First-principles data

According to r2SCAN+rVV10, adsorbed SiCl4 on fluorinated bixbyite-phase Y2O3(111) with an F density of 9.3 nm⁻² (molecularly adsorbed at 0.52 per nm²) (remark: partly dissociated, with a bond stretched by over 18%; one of several forms of this termination) has a shortest bond from adsorbate Cl to surface Y of 2.74 Å, a shortest bond from adsorbate Si to surface O of 1.62 Å and a largest change in Si-Cl bond length on adsorption of 0.390 Å.